Simulation summary

Formula & System & Functional & Shortest distance from the molecule's H to the surface's Ir [Å] & Precursor Ru height above the top non-hydrogen atom of the undisturbed layer [Å] & Bader net charge of the adsorbate [e] \\
\hline
Ir (111), bare & bis(ethylcyclopentadienyl)ruthenium adsorbed on a full inhibitor layer of (dimethylamino)trimethylsilane (bound by SiMe3(NMe2) → SiC5H14N* + ½ H2; 1.9 per nm²), less one molecule per cell,, 1.59 nm² cell & r2SCAN+rVV10 & 2.55 & -0.4 & -0.05 \\